First-principles data

According to r2SCAN and r2SCAN+rVV10, Cl1 In1 S4 Sb2 [C2/m] has an ε∞ of 8.55, an ionic contribution to the dielectric constant of 31.7, a refractive index n of 2.92, a linear birefringence of 0.750, a normal-incidence reflectance below the band gap of 0.240 and an electronic polarizability volume of 33.3 Å³ per formula unit.
According to hybrid DFT (HSE06), Eu2 H6 Mg1 [P-3m1] has an ε∞ of 5.51, a refractive index n of 2.35, a linear birefringence of 0.080, a normal-incidence reflectance below the band gap of 0.162 and an electronic polarizability volume of 14.6 Å³ per formula unit.